{"formula": "Pt3AuSn8", "sg": "R-3", "case": "at 1.5 GPa", "xc": "r2SCAN meta-GGA", "electronic DOS in a window of about ±0.4 eV centered on the Fermi energy [states/eV per atom]": 0.468}
{"formula": "Mo4TiSSe9", "sg": "P3m1", "xc": "DFT-LDA", "electronic DOS in a window of about ±0.4 eV centered on the Fermi energy [states/eV per atom]": 0.554}
{"formula": "rhombohedral MnPt2Zn", "sg": "R-3m", "xc": "r2SCAN meta-GGA", "electronic DOS in a window of about ±0.4 eV centered on the Fermi energy [states/eV per atom]": 0.404, "maximum atom-resolved spin moment [μB]": 4.062}
{"formula": "orthorhombic Sr12Ag2TlIn", "sg": "Cmmm", "xc": "DFT (PBEsol)", "electronic DOS in a window of about ±0.4 eV centered on the Fermi energy [states/eV per atom]": 0.963}
{"formula": "orthorhombic Hf11Ru", "sg": "Immm", "case": "in the Nb11Ru lattice", "xc": "r2SCAN meta-GGA", "electronic DOS in a window of about ±0.4 eV centered on the Fermi energy [states/eV per atom]": 0.972}
{"formula": "orthorhombic SrFeN2", "sg": "Cmce", "case": "(100) biaxial strain, ε = +0.75%", "xc": "mBEEF", "electronic DOS in a window of about ±0.4 eV centered on the Fermi energy [states/eV per atom]": 0.600}
{"formula": "trigonal Nb3Co8Pt", "sg": "P3m1", "case": "at 12 gigapascals", "xc": "BEEF-vdW", "remark": "doubtful: the average over energy may be far from the value at the Fermi level itself, and can even change the other way", "electronic DOS in a window of about ±0.4 eV centered on the Fermi energy [states/eV per atom]": 1.239, "spin polarization P close to the Fermi level [%]": -7.09}
{"formula": "Mn2PdAl3", "sg": "P4/mmm", "case": "spins ferromagnetic", "xc": "MS-PBEl", "electronic DOS in a window of about ±0.4 eV centered on the Fermi energy [states/eV per atom]": 0.419, "spin polarization P close to the Fermi level [%]": -36.65, "maximum atom-resolved spin moment [μB]": 2.366}
{"formula": "V2NiRu7Si6", "sg": "Fmm2", "case": "-0.75% biaxial strain in the (001) plane", "xc": "DFT (PBEsol)", "electronic DOS in a window of about ±0.4 eV centered on the Fermi energy [states/eV per atom]": 0.564, "strain energy Es [meV atom⁻¹]": 2.052, "mean biaxial stress (tension positive) [GPa]": -3.442}
{"formula": "tetragonal Ru2ZnGa", "sg": "I4/mmm", "xc": "HSE06 hybrid DFT", "electronic DOS in a window of about ±0.4 eV centered on the Fermi energy [states/eV per atom]": 0.699}
{"formula": "trigonal In3HfRh8", "sg": "P3m1", "case": "in the Cd3HfRh8 lattice", "xc": "DFT (PBEsol)", "electronic DOS in a window of about ±0.4 eV centered on the Fermi energy [states/eV per atom]": 0.876}
{"formula": "HfZrTi2Pd2", "sg": "I4/mmm", "case": "I4/mmm order with 80% unlike pairs", "xc": "r2SCAN meta-GGA", "electronic DOS in a window of about ±0.4 eV centered on the Fermi energy [states/eV per atom]": 0.703, "E − E(I4/mmm order, 100% unlike pairs) [meV atom⁻¹]": 0.113}
{"formula": "Ti2NbCo6Ni3", "sg": "R3m", "case": "+1% biaxial strain in the (11-20) plane", "xc": "r²SCAN+SOC", "electronic DOS in a window of about ±0.4 eV centered on the Fermi energy [states/eV per atom]": 0.962}
{"formula": "orthorhombic AgInS", "sg": "Ima2", "case": "in the AgAuS lattice", "xc": "rev-vdW-DF2", "electronic DOS in a window of about ±0.4 eV centered on the Fermi energy [states/eV per atom]": 0.329}
{"formula": "Pt2CoRu5Al8", "sg": "I4/mmm", "case": "-2% biaxial strain in the (100) plane", "xc": "vdW-DF2", "electronic DOS in a window of about ±0.4 eV centered on the Fermi energy [states/eV per atom]": 0.470}
{"formula": "tetragonal RuIrNi2Cu8", "sg": "I4/mmm", "xc": "DFT (PBEsol)", "electronic DOS in a window of about ±0.4 eV centered on the Fermi energy [states/eV per atom]": 0.859, "G_VRH [GPa]": 69.93, "Young's modulus (Voigt–Reuss–Hill average) [GPa]": 188.3, "elastic stiffness constant C11 [GPa]": 283.6, "elastic stiffness constant C12 [GPa]": 168.6, "elastic stiffness constant C13 [GPa]": 179.8}
{"formula": "monoclinic CaY2Au2AgIn3", "sg": "Cm", "xc": "DFT-LDA", "electronic DOS in a window of about ±0.4 eV centered on the Fermi energy [states/eV per atom]": 0.468}
{"formula": "trigonal Al3HfRh8", "sg": "P3m1", "xc": "MS-B86bl", "electronic DOS in a window of about ±0.4 eV centered on the Fermi energy [states/eV per atom]": 0.796}
{"formula": "monoclinic ordered Ge1.25Si1.75C", "sg": "Pm", "case": "at 5 gigapascals", "xc": "r2SCAN meta-GGA", "electronic DOS in a window of about ±0.4 eV centered on the Fermi energy [states/eV per atom]": 0.074}
{"formula": "trigonal ordered Si1.5Sn0.5C", "sg": "P3m1", "xc": "BEEF-vdW", "electronic DOS in a window of about ±0.4 eV centered on the Fermi energy [states/eV per atom]": 0.113}
{"formula": "triclinic C18H12AgS12", "sg": "P-1", "xc": "LAK", "electronic DOS in a window of about ±0.4 eV centered on the Fermi energy [states/eV per atom]": 0.132}
{"formula": "α-MoGe2", "xc": "DFT (PBEsol)", "electronic DOS in a window of about ±0.4 eV centered on the Fermi energy [states/eV per atom]": 0.155, "G_VRH [GPa]": 123.4, "Young's modulus (Voigt–Reuss–Hill average) [GPa]": 300.0, "isotropic Poisson ratio (VRH)": 0.215, "longitudinal sound velocity vl (polycrystalline) [km s⁻¹]": 6.278, "aggregate shear-wave velocity VS [km s⁻¹]": 3.781}
{"formula": "orthorhombic Pt10PbGe", "sg": "Pmmm", "xc": "DFT-LDA", "electronic DOS in a window of about ±0.4 eV centered on the Fermi energy [states/eV per atom]": 0.843}
{"formula": "orthorhombic LaTiO3", "sg": "Pnma", "xc": "TM", "electronic DOS in a window of about ±0.4 eV centered on the Fermi energy [states/eV per atom]": 0.486}